Calculated properties

| compound | system | functional | remark | passivation energy E_pass vs. molecular Cl2 (EF = Ev + Eg/2 of Si, exothermic if negative) [eV] | passivation reaction energy ΔEr (products minus reactants, HCl source, 1/2 H2 by-product, EF at mid-gap of Si) [eV] |
|---|---|---|---|---|---|
| Si dangling bond (backed by three Si) with added Cl near the interface of nitrided SiO2 on Si(001) | 1.4 Å on the silicon side of interface no. 1 | HISS | one site in one model; the site was built around H, so may be tight; a lower structure may be missing; not checked against measurements | -2.60 | -1.58 |